- La2FeIn8 [P4/mmm, #123]: GGA-PBEsol (remark: not the ground state) density of states within about 0.4 eV of the Fermi level 0.627 states/eV per atom, spin polarisation near the Fermi level -31.37 %, largest spin moment on one atom 1.679 μB
- pyrochlore Sc2Mn2O7, Y incorporated on the Sc sublattice (Y_Sc), 1 in 8: HSE (remark: doubtful: it includes the strain energy of another functional's geometry) substitution energy -0.3 eV
- NiPtBi3 [P21/m]: MACE-MPA-0 (machine-learned potential) bulk modulus 58 GPa
- IrNi5 [Amm2, #38], neutral missing Ni atom (v_Ni) (site 3 of 5), 36-atom cell: r2SCAN+rVV10 density of states within about 0.4 eV of the Fermi level 1.235 states/eV per atom, spin polarisation near the Fermi level -61.92 %, net spin moment of the cell 26.03 μB, largest spin moment on one atom 0.916 μB
- NbWMoCu [F-43m], Co substituting for Cu, 1 in 8: PBE0 (remark: doubtful) calculated widest gap near the Fermi level 0.615 eV, calculated gap between filled and empty levels 0.615 eV
- NbNiSi [Pnma, #62]: r²SCAN lattice constant a 6.212 Å, lattice constant b 3.668 Å, lattice constant c 7.044 Å, density 7.435 g/cm³, mean distance to the nearest neighbour 2.399 Å, shortest distance between two atoms 2.283 Å
- Ba2F5 [Ibam], S substituting for F (site 2 of 3), 1 in 20: vdW-DF2 (remark: doubtful: the average over energy may be far from the value at the Fermi level itself, and can even change the other way) density of states within about 0.4 eV of the Fermi level 0.166 states/eV per atom
- CaYSn2 [P4/mmm, #123], As incorporated on the Sn sublattice (As_Sn), 1 in 16: r²SCAN density of states within about 0.4 eV of the Fermi level 0.555 states/eV per atom
- TaRhP [P31m, #157]: r2SCAN+SOC (remark: doubtful: the average over energy may be far from the value at the Fermi level itself, and can even change the other way) density of states within about 0.4 eV of the Fermi level 0.482 states/eV per atom
- Ni2SeTe2 [P-1, #2], (001)-oriented surface, 19.9 Å film: r2SCAN+rVV10 work function 4.8 eV
- barium zirconium oxide [R-3c, #167], Ta incorporated on the Zr sublattice (Ta_Zr), 1 in 6: r²SCAN (remark: doubtful) net spin moment of the cell 0.256 μB, largest spin moment on one atom 0.067 μB
- CaAg2Ga [R-3m], (10-10) surface, 5.2 Å film: HSE (remark: doubtful: it includes the strain energy of another functional's geometry) surface energy 0.7 J/m²
- Sc3SiC [Pm-3m, #221], neutral missing C atom (v_C), 35-atom cell: r²SCAN mean outward shift of the defect site's first shell of neighbours 0.017 Å, largest shift of a host atom 0.026 Å
- MgTa2Pd9 [P4/mmm, #123], neutral Ta-on-Pd antisite (Ta_Pd) (site 3 of 4), 24-atom cell: r²SCAN mean outward shift of the defect site's first shell of neighbours 0.028 Å, largest shift of a host atom 0.074 Å
- Ru2PtNiAl4 [P4/mmm, #123]: r2SCAN+rVV10 density of states within about 0.2 eV of the Fermi level 0.253 states/eV per atom
- chalcopyrite CuTlS2, neutral Tl-on-S antisite (Tl_S), 32-atom cell, from the pure elements: HSE (remark: doubtful: it includes the strain energy of another functional's geometry) defect formation energy 1.3 eV
- bcc vanadium metal, substitutional Pt dopant (Pt_V), 3.12% Pt: HSE density of states within about 0.4 eV of the Fermi level 1.083 states/eV per atom
- Ti2Ag [I4/mmm, #139], (101)-oriented surface, 11.3 Å film: LDA (remark: doubtful: it includes the strain energy of another functional's geometry) surface energy 2.3 J/m²
- Ti3Ru2Cu [P4/mmm, #123], neutral Cu-on-Ti antisite (Cu_Ti) (next to 8 Ru), 24-atom cell, from the pure elements: SevenNet-0 (machine-learned potential) defect formation energy 1.5 eV
- Mg3IrAu2 [P4/mmm, #123], (110)-oriented surface, 4.4 Å film: MS0 (remark: doubtful: it includes the strain energy of another functional's geometry) surface energy 1.2 J/m²
- WRh [Pmma, #51], (100)-oriented surface, 8.8 Å film: GGA-PBEsol (remark: doubtful) work function 5.0 eV
- HfTa4Nb5 [P4/mmm, #123], (101)-oriented surface, 9.7 Å film: r²SCAN surface energy 2.4 J/m²
- BaLaTe2 [R3m]: r2SCAN+SOC density of states within about 0.4 eV of the Fermi level 0.525 states/eV per atom
- HfZrCS [R3m, #160], (11-20)-oriented surface, 5.0 Å film: GGA-PBEsol work function 3.6 eV
- Hf2CSn [R-3m]: MS-PBEl density of states within about 0.4 eV of the Fermi level 0.448 states/eV per atom
- ordered AlP0.375As0.5Sb0.125 [Pm, #6], neutral missing As atom (v_As) (site 3 of 4), 64-atom cell: HSE calculated widest gap near the Fermi level 0.534 eV, calculated gap between filled and empty levels 0.534 eV, net spin moment of the cell 1 μB, largest spin moment on one atom 0.181 μB
- Zr2Ni4ZnAl [P-3m1, #164], (11-20)-oriented surface, 10.1 Å film: r²SCAN density of states within about 0.2 eV of the Fermi level 0.676 states/eV per atom
- Pd3Tl2Se2 [R-3m, #166]: HSE volume 21 Å³ per atom
- ordered Al0.625In0.125Ga0.25Te0.25Se0.75 [Pm, #6]: HSE06+D3(BJ) (remark: doubtful: it includes the strain energy of another functional's geometry) energy of mixing from In3GaTeSe3 and Al3GaTeSe3 in the R3m structure -2.401 meV/atom
- CsYSnCl6 [P312, #149]: r2SCAN0 calculated widest gap near the Fermi level 5.750 eV, calculated gap between filled and empty levels 5.750 eV
- Ti5Pt3 [Cmmm]: r2SCAN+rVV10 density of states within about 0.4 eV of the Fermi level 1.138 states/eV per atom
- La3Ta2N6, (101) film, about 12 Å thick: r²SCAN density of states within about 0.2 eV of the Fermi level 0.153 states/eV per atom